DFT results

| Formula | Space group | Case | Method | Remark | ⁵¹V quadrupolar coupling constant [MHz] |
|---|---|---|---|---|---|
| 3C-SiC | F-43m | vanadium (V, which isn't a vacancy) on Si's site, 3C polytype, charge -1, spin 1, about Td symmetry, nucleus: V with 4 C at 2.02 Å, part of the defect and with the most spin | r2SCAN on HSE06 geometries | not checked against measurements | 0.00 |